DFT results

We ran DFT (r2SCAN) on AgGaZr in P-62m, #189 and found that its bare conduction-electron plasma energy E<sub>p</sub> is 2.03 eV, its lowest principal unscreened plasma frequency is 1.69 eV, its position of the lowest plasmon resonance is 14.13 eV, its solar-weighted absorptance of an optically thick sample is 45 %, its T<sub>lum</sub> (film thickness 10 nm) is 20 % and its spectral extent of optical hyperbolicity is 0.00 eV. We ran r2SCAN+rVV10 on AuCuSe<sub>2</sub> in C2/m, #12 and found that its small-sphere absorption in water over the 400–700 nm range is 26 μm²/μm³ and its small-sphere absorption in water over the 700–1350 nm range is 3.4 μm²/μm³.